Computed values

asymmetric 48.2° grain boundary (5 -7 1)/(-1 -1 1) (Σ15) in L12 Zr3Al by LAK + Landauer transport (remark: the same calculation in r2SCAN missed its lab check on pure metals' clean boundaries) → specific resistance 2.73 fΩ m², average electron reflection coefficient, incident from the (5 -7 1) grain 59.2 %, average electron reflection coefficient, incident from the (-1 -1 1) grain 57.7 %, Landauer G/A 0.2138 ×10¹⁵ S/m²
asymmetric 50.1° grain boundary (2 -3 0)/(-2 8 -7) (Σ39) in fcc Cu by r²SCAN + Landauer transport (remark: this method missed its lab check; a lower structure may exist; a form of nearly equal energy has another resistance) → specific resistance 0.228 fΩ m², R̄ 21.0 %, Landauer G/A 0.9196 ×10¹⁵ S/m²